Simulation summary

We ran DFT-r2SCAN on BeZnGe₂As₄ (I4̄, #82) (+6.75% shear, axes [100] and [001]) and found that its strain energy is 19.05 meV per atom and its tangential stress is 4.283 GPa.